| Crystal | System | Theory | Remark | Adiabatic ionization energy (the cation is rearranged) [eV] |
|---|---|---|---|---|
| gaseous FeI2(CO)3 | name: tricarbonyldiiodoiron | B2GP-PLYP-D3(BJ)//ωB97X-D3(BJ) | not checked against measurements; a ground state's spin is unsure; lacks the spin-orbit correction | 8.65 |